When GaPO4 in I-4 (+1.5% uniaxial strain along [110]) is calculated with DFT-PBEsol, the strain energy per atom is 0.248 meV/atom and the uniaxial stress (+ tensile, − compressive) is 0.508 GPa.

We ran DFT (LDA) on tetragonal InCuSiTe4 in I-4 and found that its directionally averaged hole effective mass (harmonic mean) is 0.213 m_e.

When LaOsSi3 in I4mm (on the lattice of LaFeSi3) is calculated with DFT-r2SCAN, the calculated energy gap is 0.0 eV.

When tetragonal ordered In0.5Ga0.5N in P-4m2 (+2% (100) biaxial strain, out-of-plane dimension fixed) is calculated with GFN1-xTB (tight binding), the strain energy per atom is 7.145 meV/atom and the average in-plane stress (σxx + σyy)/2 (tensile > 0) is 3.735 GPa.

We ran PBEsol+D3 on AuAlSeS in P-1 and found that its directionally averaged hole effective mass (harmonic mean) is 0.452 m_e.

We ran PBEsol+DMFT on MnFe2Al2In in I4/mmm and found that its largest persistent d-electron local moment in the paramagnet is 2.838 Bohr magnetons and its highest instantaneous on-site magnetic moment of the d electrons is 3.162 Bohr magnetons.

When trigonal Pb2Ag2ScCa in P-3m1 is calculated with DFT-r2SCAN (remark: without LO-TO splitting), the highest Γ-point phonon frequency is 196 cm-1.

When orthorhombic RhAl2 in Pmmm is calculated with DFT-HSE06, the calculated energy gap is 0.0 eV.